{"formula": "initially bare Ge(100), with buckled dimers (p(2×2)), after adsorbing 1.6 S per nm²", "case": "reaction 1/2 S2(g) → S(surface), 1.28 nm² cell", "xc": "HSE06//r2SCAN+rVV10", "remark": "r2SCAN+rVV10 missed its lab check on metals; a rebuilt layer, which a real surface needn't reach", "mean reaction energy (from zero up to this coverage) [eV]": -1.61, "mean reaction energy (from 0.8 per nm² up to this coverage) [eV]": -1.74}